DFT results

We ran r2SCAN on a near-interface Si dangling bond with two Si and one Ge back-bonds in the HfO2/SiO2/Si-strained Si0.5Ge0.5(001) stack (0.6 Å into the Si0.5Ge0.5 from interface 4, the lower (001) face of Si0.5Ge0.5 against SiO2, total charge +1, reaction: Si-H + H on an anion → bare Si + H2) (remark: one path at one site in one model; the reactants have a lower arrangement; the same calculation in HSE06 missed its lab check) and found that its energy of the initial configuration referenced to the lone neutral dangling bond, a free H2 molecule and a hole at the Si0.5Ge0.5 VBM is 0.09 eV.